Simulation summary

Measurements on ZnS (F-43m) find a band gap of 3.54 eV (β, 300 K).
Q: What does MS2 give for zinc-blende ZnS (F-43m)?
A: The calculated Eg is 2.37 eV.